Simulation summary

Within HSEsol, a (100) slab of Ag2Au4Pd5 (space group P-1, no. 2) (9.5 Å film) is found to have a calculated band gap of 0.0 eV.
A neutral S antisite on the Pt site (6-fold site) in AgPt2S3 (space group P-3m1, no. 164) (36-atom cell) was studied in HSE12 (remark: doubtful), where its calculated widest gap near the Fermi level equals 0.786 eV and its calculated gap between filled and empty levels equals 0.786 eV.